First-principles data

Formula & Functional & Remark & Result \\
\hline
LaTe(100) on a Sr$_4$As$_2$O(101) substrate & r2SCAN+rVV10 & this method failed a lab check: work of separation & work of separation per unit area 0.77 J/m^2 \\
P42/mnm TiO2(101) on I41/a BaMoO4(101) & r2SCAN+rVV10 & - & work of separation per unit area 0.85 J/m^2; minimum distance across the interface d$_{min}$ 1.94 Å; interface dipole Δ 2.26 eV \\
Tb/GaP(110) stack & r2SCAN with HSE06 band edges & this method failed a lab check: a barrier's change between two contacts on one III–V crystal; this method failed a lab check: a barrier's change between two nitrides or other such compounds on Si or Ge; 4f levels left out & E$_c$ − E$_F$ at the interface 1.16 eV; E$_F$ − E$_v$ at the interface 1.08 eV \\
SrMg$_2$Bi$_2$(0001) on an YOF(0001) substrate & r2SCAN+rVV10 & - & work of separation per unit area 0.46 J/m^2; minimum distance across the interface d$_{min}$ 1.99 Å; interface dipole Δ 1.34 eV \\